Simulation summary

r2SCAN gives Cs$_{3}$CuCd$_{2}$F$_{9}$ (space group C2/m, monoclinic) a formation energy of -2.58 eV/atom.

r2SCAN predicts that BaSn$_{2}$ (space group P6$_{3}$/mmc, hexagonal) has a formation energy of -0.67 eV/atom.